Yb (Fm-3m): calculated and measured properties

Bulk modulus: calculated: PET-OMat-S (machine-learned potential) 44.98 GPa; r²SCAN 21 GPa | experiment: 13.3 GPa (298 K, isothermal); 13.2 GPa; 13.5 GPa (300 K); 13.53 GPa
Cohesive energy: calculated: r²SCAN 2.02 eV/atom | experiment: 1.6 eV per atom (fcc); 152 kJ/mol, or 1.58 eV per atom (enthalpy of atomization)